Computed values

Compound; Symmetry; Method; Result
Ni₃AuIn₅Sn₃; Cm; SevenNet-0 (machine-learned potential); "shear modulus (Hill average) 17.30 GPa; Young's modulus (Hill average) 48.21 GPa; Poisson's ratio (Hill average) 0.393; longitudinal speed of sound in a polycrystal 3.411 km/s; transverse speed of sound in a polycrystal 1.431 km/s; elastic Debye temperature 173.7 K"
Bi₂CF₂; P3̄m1; rVV10; volume 17.4 Å³ per atom